Simulation summary

When the reaction C3H9OSi* + H* → C3H10OSi at a full inhibitor layer of chlorotrimethylsilane (bound by SiMe3Cl + H* → SiC3H9* + HCl; 2.5 per nm²) on amorphous HfO2 with 6.7 OH per nm² (1.19 nm² cell) is calculated with transition-state theory on optB88-vdW//r2SCAN+rVV10 (remark: r2SCAN+rVV10 missed its lab check on layers' densities and losses; one patch of a glass that a learned potential made), the forward activation energy from the Arrhenius equation at 250 °C is 0.65 eV, the common logarithm of the forward-reaction rate coefficient in s⁻¹ at 250 °C is 6.1, the E_a,des of the gaseous product at 250 °C (Arrhenius) is 1.44 eV and the decadic logarithm of the rate constant for release of the gaseous product from the surface in s⁻¹ at 250 °C is 4.5.
When the reaction C6H5O* + H* → phenol at a full inhibitor layer of phenol (bound by phenol + OH* → C6H5O* + H2O; 3.6 per nm²) on amorphous Al2O3 with 7.2 OH per 100 Å² of surface (lateral cell area: 1.11 nm²) is calculated with transition-state theory on ωB97M-V//r2SCAN+rVV10 (remark: r2SCAN+rVV10 missed its lab check on layers' densities and losses; one patch of a glass that a learned potential made; the slab has a lower form), the forward activation energy from the Arrhenius equation at 250 °C is 0.48 eV, the common logarithm of the forward-reaction rate coefficient in s⁻¹ at 250 °C is 7.9, the decadic logarithm of the reverse reaction rate constant, k in s⁻¹, at 250 °C is 10.6, the E_a,des of the gaseous product at 250 °C (Arrhenius) is 0.88 eV and the decadic logarithm of the rate constant for release of the gaseous product from the surface in s⁻¹ at 250 °C is 9.2.
When the reaction CH3O3S* + H* → MeSO3H at a full inhibitor layer of methanesulfonic acid (bound by MeSO3H + NH2* → CH3SO3* + NH3; 3.4 per nm²) on a-Si3N4 slab terminated by NH2 (4.3 nm⁻²) and NH (4.3 nm⁻²) (lateral cell area: 1.16 nm²) is calculated with transition-state theory on HSE06-D3(BJ)//r2SCAN+rVV10 (remark: r2SCAN+rVV10 missed its lab check on layers' densities and losses; a lower path may exist; its edge-sharing tetrahedra may be unusually reactive; one patch of a glass that a learned potential made; the slab has a lower form), the forward activation energy from the Arrhenius equation at 250 °C is 3.28 eV, the common logarithm of the forward-reaction rate coefficient in s⁻¹ at 250 °C is -18.0 and the decadic logarithm of the reverse reaction rate constant, k in s⁻¹, at 250 °C is 11.8.
When the reaction C4H10O3P* + H* → BuPO3H2 at a full inhibitor layer of butylphosphonic acid (bound by BuPO3H2 + OH* → PC4H10O3* + H2O; 3.4 per nm²) on amorphous SiO2 with 4.1 OH per 100 Å² of surface (lateral cell area: 1.45 nm²) is calculated with transition-state theory on r2SCAN+rVV10 (remark: this method missed its lab check on layers' densities and losses; one patch of a glass that a learned potential made; the slab has a lower form), the forward activation energy from the Arrhenius equation at 250 °C is 2.31 eV, the forward Arrhenius parameter lg(A/s⁻¹) at 250 °C is 13.7 and the common logarithm of the forward-reaction rate coefficient in s⁻¹ at 250 °C is -8.5.
We ran transition-state theory on r2SCAN+rVV10 on the reaction C4H9S* → C4H8 + SH* at a full inhibitor layer of butanethiol (bound by BuSH → C4H9S* + ½ H2; 5.6 per nm²) on bare TiN(100) (1.78 nm² cell) (remark: this method missed its lab check on layers' densities and losses; with estimated vibrations) and found that its forward activation energy from the Arrhenius equation at 250 °C is 2.61 eV, its forward Arrhenius parameter lg(A/s⁻¹) at 250 °C is 13.6, its common logarithm of the forward-reaction rate coefficient in s⁻¹ at 250 °C is -11.6 and its decadic logarithm of the reverse reaction rate constant, k in s⁻¹, at 250 °C is -5.4.
When the reaction C4H9S* + H* → BuSH at a full inhibitor layer of butanethiol (bound by BuSH + OH* → C4H9S* + H2O; 2.7 per nm²) on amorphous TiO2 with 4.1 OH per 100 Å² of surface (lateral cell area: 1.46 nm²) is calculated with transition-state theory on rev-vdW-DF2//r2SCAN+rVV10 (remark: r2SCAN+rVV10 missed its lab check on layers' densities and losses; a higher saddle may lie on the way; one patch of a glass that a learned potential made; the reference surface relaxed to a lower form), the forward activation energy from the Arrhenius equation at 250 °C is 0.67 eV, the common logarithm of the forward-reaction rate coefficient in s⁻¹ at 250 °C is 6.3 and the decadic logarithm of the reverse reaction rate constant, k in s⁻¹, at 250 °C is 2.4.
When the reaction C6H13S* → C6H13* + S* at a full inhibitor layer of hexanethiol (bound by HexSH → C6H13S* + ½ H2; 6.1 per nm²) on bare W(110) surface (lateral cell area: 1.48 nm²) is calculated with transition-state theory on rev-vdW-DF2//r2SCAN+rVV10 (remark: r2SCAN+rVV10 missed its lab check on layers' densities and losses; the reference surface relaxed to a lower form), the forward activation energy from the Arrhenius equation at 250 °C is 0.44 eV, the common logarithm of the forward-reaction rate coefficient in s⁻¹ at 250 °C is 8.8 and the log10 of the forward rate per site in s⁻¹ at 250 °C, ignoring the reverse reaction is 8.8.
When the reaction C3H7O* → C3H6O + H* at a full inhibitor layer of isopropanol (bound by iPrOH → C3H7O* + ½ H2; 3.8 per nm²) on bare Ru(0001) surface (lateral cell area: 1.57 nm²) is calculated with transition-state theory on r2SCAN+rVV10 (remark: this method missed its lab check on layers' densities and losses; a higher saddle may lie on the way), the forward activation energy from the Arrhenius equation at 250 °C is 0.77 eV, the forward Arrhenius parameter lg(A/s⁻¹) at 250 °C is 13.3, the common logarithm of the forward-reaction rate coefficient in s⁻¹ at 250 °C is 5.9 and the decadic logarithm of the reverse reaction rate constant, k in s⁻¹, at 250 °C is 5.6.
We ran transition-state theory on optB88-vdW//r2SCAN+rVV10 on the reaction C2H5O* → C2H4 + O* + H* at a full inhibitor layer of ethanol (bound by EtOH + OH* → C2H5O* + H2O; 4.5 per nm²) on hydroxylated monoclinic ZrO2(-111), with 4.5 bridging OH per nm² (1.33 nm² cell) (remark: r2SCAN+rVV10 missed its lab check on layers' densities and losses) and found that its forward activation energy from the Arrhenius equation at 250 °C is 1.67 eV, its common logarithm of the forward-reaction rate coefficient in s⁻¹ at 250 °C is -3.2, its decadic logarithm of the reverse reaction rate constant, k in s⁻¹, at 250 °C is 4.5, its E_a,des of the gaseous product at 250 °C (Arrhenius) is 0.29 eV and its decadic logarithm of the rate constant for release of the gaseous product from the surface in s⁻¹ at 250 °C is 12.9.
We ran transition-state theory on rev-vdW-DF2//r2SCAN+rVV10 on the reaction C2F3O2* → CF3* + CO2 at a full inhibitor layer of CF3COOH (bound by CF3COOH → C2O2F3* + ½ H2; 6.1 per nm²) on bare Cu(111) (1.48 nm² cell) (remark: r2SCAN+rVV10 missed its lab check on layers' densities and losses; other bonds change too; with estimated vibrations) and found that its forward activation energy from the Arrhenius equation at 250 °C is 2.64 eV, its common logarithm of the forward-reaction rate coefficient in s⁻¹ at 250 °C is -12.2 and its decadic logarithm of the reverse reaction rate constant, k in s⁻¹, at 250 °C is 7.8.
When the reaction C4H9S* → C4H9* + S* at a full inhibitor layer of butanethiol (bound by BuSH → C4H9S* + ½ H2; 5.9 per nm²) on bare Mo(110) (1.54 nm² cell) is calculated with transition-state theory on rev-vdW-DF2//r2SCAN+rVV10 (remark: r2SCAN+rVV10 missed its lab check on layers' densities and losses; a structure isn't fully relaxed), the forward activation energy from the Arrhenius equation at 250 °C is 0.73 eV, the common logarithm of the forward-reaction rate coefficient in s⁻¹ at 250 °C is 6.2 and the log10 of the forward rate per site in s⁻¹ at 250 °C, ignoring the reverse reaction is 6.2.
When the reaction C6H11O* + H* → C6H12O at a full inhibitor layer of 3-hexyne (bound by hexyne + H* → C6H11*; 2.7 per nm²) on amorphous MoO3, OH coverage 4.1 nm⁻² (native MoOx model) (lateral cell area: 1.46 nm²) is calculated with transition-state theory on rev-vdW-DF2//r2SCAN+rVV10 (remark: r2SCAN+rVV10 missed its lab check on layers' densities and losses; one patch of a glass that a learned potential made; the reference surface relaxed to a lower form), the forward activation energy from the Arrhenius equation at 250 °C is 1.10 eV, the common logarithm of the forward-reaction rate coefficient in s⁻¹ at 250 °C is 2.3, the decadic logarithm of the reverse reaction rate constant, k in s⁻¹, at 250 °C is 10.0, the E_a,des of the gaseous product at 250 °C (Arrhenius) is 1.56 eV and the decadic logarithm of the rate constant for release of the gaseous product from the surface in s⁻¹ at 250 °C is 3.8.
We ran transition-state theory on r2SCAN+rVV10 on the reaction C3H9OSi* + H* → C3H10OSi at a full inhibitor layer of (dimethylamino)trimethylsilane (bound by SiMe3(NMe2) + H* → SiC3H9* + C2H7N; 2.8 per nm²) on Cu2O(100) with 5.6 bridging OH per 100 Å² (model for the native oxide on copper) (lateral cell area: 1.43 nm²) (remark: this method missed its lab check on layers' densities and losses; a lower path may exist; an unconfirmed saddle; with estimated vibrations) and found that its forward activation energy from the Arrhenius equation at 250 °C is 1.94 eV, its forward Arrhenius parameter lg(A/s⁻¹) at 250 °C is 13.5, its common logarithm of the forward-reaction rate coefficient in s⁻¹ at 250 °C is -5.2 and its decadic logarithm of the reverse reaction rate constant, k in s⁻¹, at 250 °C is 12.0.
When the reaction C2H3O2* + H* → AcOH at a full inhibitor layer of acetic acid (bound by AcOH + OH* → C2H3O2* + H2O; 3.4 per nm²) on amorphous WO3 with 4.1 OH per nm² (a model of tungsten's native oxide) (1.46 nm² cell) is calculated with transition-state theory on rev-vdW-DF2//r2SCAN+rVV10 (remark: r2SCAN+rVV10 missed its lab check on layers' densities and losses; a higher saddle may lie on the way; one patch of a glass that a learned potential made), the forward activation energy from the Arrhenius equation at 250 °C is 0.72 eV, the common logarithm of the forward-reaction rate coefficient in s⁻¹ at 250 °C is 5.6 and the decadic logarithm of the reverse reaction rate constant, k in s⁻¹, at 250 °C is 12.7.
We ran transition-state theory on ωB97M-V//r2SCAN+rVV10 on the reaction C5H13O3Si* + H* → C5H14O3Si at a full inhibitor layer of trimethoxy(propyl)silane (bound by Si(nPr)(OMe)3 + H* → SiC5H13O2* + CH4O; 1.6 per nm²) on amorphous Ta2O5 with 4.7 OH per 100 Å² of surface (lateral cell area: 1.27 nm²) (remark: r2SCAN+rVV10 missed its lab check on layers' densities and losses; a higher saddle may lie on the way; one patch of a glass that a learned potential made; other bonds change too; the slab has a lower form) and found that its forward activation energy from the Arrhenius equation at 250 °C is 1.39 eV, its common logarithm of the forward-reaction rate coefficient in s⁻¹ at 250 °C is -1.2 and its decadic logarithm of the reverse reaction rate constant, k in s⁻¹, at 250 °C is 3.8.
We ran transition-state theory on rev-vdW-DF2//r2SCAN+rVV10 on the reaction C2H5O* → C2H4O + H* at a full inhibitor layer of ethanol (bound by EtOH → C2H5O* + ½ H2; 4.2 per nm²) on bare Pt(111) surface (lateral cell area: 1.67 nm²) (remark: r2SCAN+rVV10 missed its lab check on layers' densities and losses; other bonds change too) and found that its forward activation energy from the Arrhenius equation at 250 °C is 0.76 eV, its common logarithm of the forward-reaction rate coefficient in s⁻¹ at 250 °C is 6.3, its decadic logarithm of the reverse reaction rate constant, k in s⁻¹, at 250 °C is 10.9, its E_a,des of the gaseous product at 250 °C (Arrhenius) is 0.58 eV and its decadic logarithm of the rate constant for release of the gaseous product from the surface in s⁻¹ at 250 °C is 10.8.